Calculated properties

Formula	Symmetry	Case	Theory	Remark	Result
Rh(111) with Sn in a quarter of its top layer	-	-	GGA-PBEsol	the added element's arrangement is assumed	work function 4.86 eV
amorphous mixed oxide of indium, gallium and zinc in the atomic proportions 3:2:1	-	Ga atom (neighbours O at 1.83, 1.85, 1.86 and 1.92 Å; nearest metal Zn at 2.79 Å; 2.92 Å from the defect) at interstitial H (charge +1; as a hydroxyl; nearest metals In at 2.5 Å, In at 2.7 Å, In at 2.7 Å, In at 2.9 Å and Ga at 2.9 Å)	r²SCAN	such values missed their lab check; a learned potential made the glass; the sign means little, as η is near 1	quadrupole coupling C_Q of ⁷¹Ga -15.9 MHz; field-gradient asymmetry η 0.94
CF₂⁻ formation from gaseous CH₂FCF₂ by electron-induced dipolar dissociation with loss of CH₂F⁺	-	parent molecule: 1,1,2-trifluoroethyl radical	PBE0-D3(BJ)//ωB97X-D3(BJ)	not checked against measurements	thermochemical threshold energy at 0 K 11.46 eV
reaction in water in which HF, acting with H₃PO₄, cleaves the Si–O bond of a SiF₃-OSi(OH)₃ cluster used to model SiO₂	-	reactants plus 3 explicit H2O, preformed etchant complex conc. 1 M, associative mechanism	LC-ωPBE-D3(BJ)/SMD//B3LYP-D4	this method missed its lab check	Gibbs energy of the reactant complex relative to the separated reactants (25 °C) 25.1 kJ/mol; Gibbs energy of the first transition state relative to the separated reactants (Si-F forms and H transfer, 25 °C) 32.6 kJ/mol; Gibbs energy of the first intermediate relative to the separated reactants (adduct, 25 °C) 5.5 kJ/mol; Gibbs energy of the second transition state relative to the separated reactants (Si-O forms, 25 °C) 30.1 kJ/mol; Gibbs energy of the second intermediate relative to the separated reactants (adduct, 25 °C) 12.5 kJ/mol; Gibbs energy of the third intermediate relative to the separated reactants (adduct, 25 °C) 12.8 kJ/mol
interstitial H near the interface of Al2O3 on 4H-SiC(0001)	-	5.2 Å into the 4H-SiC from interface 1, the Si face, (0001), of 4H-SiC against Al2O3, bonded to 1 C + 1 Si at charge +1, bonded to 4 Si at charge -1	HSE	one site in one model	net spin moment (charge state +1) 0.00 μB; length of the H atom's shortest bond, to C (charge state +1) 1.113 Å; intrinsic atomic orbital (IAO) charge of the H atom (charge state +1) 0.25 e
gas-phase dissociative electron attachment e⁻ + BH3(NMe3) → BH2(NMe3) + H⁻	-	-	PBE0-D3(BJ)//ωB97X-D3(BJ)	not checked against measurements	thermochemical threshold energy at 0 K 3.57 eV
AlP	#216	γ-line for a rigid shift of 1/2[11̄0] on the (111) plane, glide set	LDA on r²SCAN geometries	not checked against measurements	unstable stacking fault energy (relaxed only along the normal) 4246 mJ/m²
gas-phase dissociative electron attachment e⁻ + SiF3(Me-amd) → SiF3⁻ + Me-amd	-	Me-amd: N,N'-dimethylacetamidinato	r²SCAN-D4//ωB97X-D3(BJ)	not checked against measurements	thermochemical threshold energy at 0 K 2.25 eV